DFT results

Ru-Cu-Ag compound Ru3Cu2Ag (P3m1); HSE06 hybrid DFT (remark: doubtful: it includes the strain energy of another functional's geometry); E_f 0.27 eV/atom
ZrSn2S5Se (P3m1); DFT (PBEsol) (remark: doubtful: it includes the strain energy of another functional's geometry); E_f -0.76 eV/atom
NiAgAl2 (R3m); PET-OMat-S (machine-learned potential); E_f -0.08 eV/atom
Pb4S2SeTe (Cm); PET-OMAD-S (machine-learned potential); E_f -0.48 eV/atom